[r2SCAN] MnZn2 (I4/mmm): average Bader volume of Mn = 13.2 Å³, average Bader volume of Zn = 14.7 Å³
[r2SCAN+rVV10] C12H22N4O2 (Fdd2): average Bader volume of C = 8.3 Å³, average Bader volume of H = 6.5 Å³, average Bader volume of O = 16.9 Å³, average Bader volume of N = 13.0 Å³